Compound & System & Functional & Remark & ΔE of reaction with adsorbates at infinite separation [eV] \\
\hline
the reaction N2H4* → 2 NH2* on Rh(211) precovered with 9.4 NH per nm² & 1.07 nm² cell & r²SCAN+rVV10//rev-vdW-DF2 & not checked against measurements; the slab's lower magnetic state isn't used & -1.65 \\